Computed values

rutile GeO2 (space group P42/mnm), Y on Ge's site, charge -1
functional: PBEsol (partly with r2SCAN force constants) + T-matrix
remark: not checked against measurements; the defect's scattering is probably a little low; a weak resonance can come from the cell's size; rough, as an atom is too loosely held to be harmonic
ν_res for phonon scattering: 0.77 THz

gas-phase reaction cyclo[C(CH3)(SiI3)CHCHCHCH] → cyclo[C(CH3)(SiI2)CHCHCHCH] + I
functional: CCSD(T)//PBE0-D3(BJ)
remark: not checked against measurements
ΔH_298K of reaction: 293.2 kJ/mol

amorphous Ga-Zn oxide (Ga:Zn = 1:2), Zn atom (bonded to 4 O; 2.79 Å from the defect) at interstitial H (charge -1; as H on metal; nearest metals Zn at 1.6 Å, Zn at 1.6 Å, Zn at 2.6 Å, Zn at 2.8 Å and Zn at 3.5 Å)
functional: HSE06 on r2SCAN geometries
remark: such values missed their lab check; a learned potential made the glass; usually not the lowest form at this charge; includes a lasting rearrangement of the glass
C_Q(⁶⁷Zn): 28.8 MHz

wurtzite CdS (space group #186), Li_Cd defect
functional: r2SCAN+rVV10 with HSE06 band edges
remark: a further charge may be stable; this method missed its lab check
highest stable charge state: 1 e
minimum stable charge state: -1 e

cubic Al (space group #225), O–vacancy complex, relative to the vacancy-free host, O adjacent to 3 Al, H₂O as O source and H₂ as by-product
functional: RPBE on rescaled r2SCAN geometries
remark: not checked against measurements
heat of solution without zero-point correction: -0.12 eV
heat of solution with the ZPE correction calculated in r2SCAN: -0.32 eV

hexagonal NbB₂ (space group #191), Vac_Nb[0] defect
functional: RPBE on r2SCAN geometries
remark: not checked against measurements
E_form vs. elemental bulk Nb: 1.36 eV

O vacancy in amorphous Ga–Zn–O with a cation ratio Ga:Zn of 1:1, averaged over 5 sites with 1 Ga and 3 Zn around the O site
functional: HSE06
remark: a learned potential made the glass; not checked against measurements
Em,min for one vacancy hop, q = +2: 0.83 eV

tetragonal (P42/nmc) ZrO2 with Si on 6.25% of the cation sites, clamped to the polar phase's (001) plane at +2% biaxial strain, in its own lowest orientation, one quasi-random Zr30Si2O64 cell
functional: HSE06 on r2SCAN+rVV10 geometries
remark: not checked against measurements; the tetragonal cell is distorted, and is tetragonal only on average
calculated Eg (counting any defect levels): 5.63 eV